Simulation summary

- the reaction Rh(CH2CHCH2)3* + O* → Rh(CH2CHCH2)2* + CH2CHCH2O* on Rh(111) precovered with 10.2 O per nm², 1.57 nm² cell: harmonic transition-state theory on r2SCAN+rVV10//rev-vdW-DF2 (remark: the same calculation in rev-vdW-DF2 missed its lab check on clean surfaces' barriers; an adsorbed state may be short-lived; only an estimate, as no saddle converged; the slab's lower magnetic state isn't used; may be too fast, as any rise to the separated fragments isn't counted) log10 of the forward rate constant in s⁻¹ (200 °C, per site at unit coverages) 0.2, log10 of the forward rate constant in s⁻¹ (300 °C, per site at unit coverages) 2.6
- C (Fd-3m), Cl on C's site, net spin 3 μB at charge 0 and 2 μB at charge -1: DD-r2SCAN (remark: the spin is unsure; such barriers missed their lab check, and real ones can be far lower) Marcus capture barrier (electron capture at charge 0) 0.48 eV
- monoclinic HfO2 (P21/c), W on Hf's site next to a vacancy of Hf, charge -3, spin 1/2, about C1 symmetry, nucleus: W with 7 O at 1.81 to 2.31 Å, part of the defect and with the most spin: hybrid DFT (HSE06) net spin on the atom (in its Voronoi cell) 0.732 electrons, net s spin on the atom (in its PAW sphere) 0.039 electrons, net p spin on the atom (in its PAW sphere) 0.002 electrons, net d spin on the atom (in its PAW sphere) 0.706 electrons, net f spin on the atom (in its PAW sphere) 0.001 electrons
- clean anatase-TiO2(101), reaction SiH(NMe2)3 → SiH(NMe2)2* + NMe2* (dissociative adsorption), 1.16 nm² cell: HSE06-D3(BJ)//r2SCAN+rVV10 (remark: not checked against measurements) adsorption energy before reaction (negative if bound) -1.63 eV, reaction energy (from the separated reactants to the product) -1.66 eV, reaction energy (from the separated reactants to the product, at the best site found) -2.17 eV
- gaseous SiMe2(OMe)2, name: dimethoxydimethylsilane: binary-encounter-Bethe (BEB) theory on G0W0 levels//ωB97X-D3(BJ) (remark: not checked against measurements) electron energy at the peak of the ionization cross section 78 eV
- a-Si:H with 10 at.% H (H12Si108 model), reaction Si-H + HCl → Si-Cl + H2 of one molecule with one Si-H bond, at one 1.49 Å bond picked for a low transition state, with the attacked Si bonded to H at 1.49, Si at 2.40, Si at 2.44 and Si at 2.47 Å, and the leaving H to 1 Si: r2SCAN+rVV10 (remark: not checked against measurements; a learned potential made the glass; some cells of the glass have a lower form) energy of the molecule beside the bond before it reacts (relative to the free gas and the empty glass) -0.43 eV
- loss of one H atom from adsorbed CHCHCHCHCCH to the W(110) surface, leaving CHCCHCHCCH* and H*: harmonic transition-state theory on r2SCAN+rVV10//rev-vdW-DF2 (remark: the same calculation in rev-vdW-DF2 missed its lab check on barriers) log10 of the forward rate constant in s⁻¹ (200 °C) 8.9, log10 of the forward rate constant in s⁻¹ (300 °C) 9.7, log10 of the forward rate constant in s⁻¹ (400 °C) 10.2, log10 of the backward rate constant in s⁻¹ (300 °C, per site at unit coverages) -2.0
- uncovered (111) face of iridium, N atom (in C2H6N; bonded to 2 C, and to 2 Ir of the surface) of the adsorbed product of the step Ti(NMe2)4 → Ti(NMe2)3* + NMe2*, coverage 0.98 per nm²: r2SCAN ΔSCF on r2SCAN+rVV10 geometries (remark: not checked against measurements; the product may have lower forms) core-level N 1s binding-energy shift (relative to N bonded to 2 C and Ti in gaseous Ti(NMe2)4, after adding the adsorbate-free surface's work function) 1.38 eV, initial-state part of the N 1s shift (relative to N bonded to 2 C and Ti in gaseous Ti(NMe2)4, after adding the adsorbate-free surface's work function) 4.09 eV, final-state (screening) part of the N 1s shift (relative to N bonded to 2 C and Ti in gaseous Ti(NMe2)4, after adding the adsorbate-free surface's work function) -2.71 eV